## Y2ScZrSb4 (No. 10)
r²SCAN+rVV10 results
PDOS(EF) of yttrium 4d orbitals per eV per atom of Y: 0.30
PDOS(EF) of scandium 3d orbitals per eV per atom of Sc: 0.35
PDOS(EF) of zirconium 4d orbitals per eV per atom of Zr: 0.86
PDOS(EF) of antimony 5s orbitals per eV per atom of Sb: 0.004
PDOS(EF) of antimony 5p orbitals per eV per atom of Sb: 0.096

## Pd3Te2 (Ibam)
r2SCAN results
PDOS(EF) of palladium 4d orbitals per eV per atom of Pd: 0.46
PDOS(EF) of tellurium 5s orbitals per eV per atom of Te: 0.055
PDOS(EF) of tellurium 5p orbitals per eV per atom of Te: 0.64

## IrGaB (No. 63)
r2SCAN results
PDOS(EF) of iridium 5d orbitals per eV per atom of Ir: 0.35
PDOS(EF) of gallium 4s orbitals per eV per atom of Ga: 0.11
PDOS(EF) of gallium 4p orbitals per eV per atom of Ga: 0.23
PDOS(EF) of boron 2p orbitals per eV per atom of B: 0.10

## Ba3YMnS6 (No. 167)
r²SCAN+rVV10 results
PDOS(EF) of barium 5d orbitals per eV per atom of Ba: 0.074
PDOS(EF) of yttrium 4d orbitals per eV per atom of Y: 0.021
PDOS(EF) of manganese 3d orbitals per eV per atom of Mn: 1.01
PDOS(EF) of sulfur 3p orbitals per eV per atom of S: 0.35